{"formula": "RbGaBr₄", "sg": "Pnma, orthorhombic", "xc": "HSEsol", "theoretical smallest direct gap [eV]": 4.66, "theoretical density [g/cm3]": 3.65, "formation energy with respect to competing phases [meV/atom]": 11}
{"formula": "BeB₂C₂", "sg": "P6₃/mmc, hexagonal", "xc": "r2SCAN", "theoretical smallest direct gap [eV]": 1.13}
{"formula": "RbNbS₂", "sg": "P6₃/mmc, hexagonal", "xc": "HSE06", "theoretical smallest direct gap [eV]": 1.42}
{"formula": "MgFe₂PdO₆", "sg": "R3, rhombohedral", "xc": "r²SCAN+U", "theoretical smallest direct gap [eV]": 1.63}
{"formula": "AlSbO3", "sg": "R-3", "xc": "HSE06", "theoretical smallest direct gap [eV]": 4.76}
{"formula": "Lu₂AuO₂Br₃", "sg": "P2₁/m, monoclinic", "xc": "HSE06", "theoretical smallest direct gap [eV]": 2.78}
{"formula": "Cs2CrVCl6", "sg": "C2/m", "xc": "r²SCAN+U", "theoretical smallest direct gap [eV]": 1.56}
{"formula": "Cs₂OsO₄F₂", "sg": "Imm2, orthorhombic", "xc": "HSE06", "theoretical smallest direct gap [eV]": 3.77}
{"formula": "alpha-bismuth triborate", "sg": "C2, monoclinic", "xc": "HSE06", "theoretical smallest direct gap [eV]": 5.73}
{"formula": "Li₂CrO₃", "sg": "Fddd, orthorhombic", "xc": "r²SCAN+U", "theoretical smallest direct gap [eV]": 0.94}
{"formula": "Fe₂ReO₆", "sg": "P4₂/mnm, tetragonal", "xc": "r2SCAN", "theoretical smallest direct gap [eV]": 0.17}
{"formula": "RbKPb2S3", "sg": "Cc", "xc": "HSE06", "theoretical smallest direct gap [eV]": 2.49}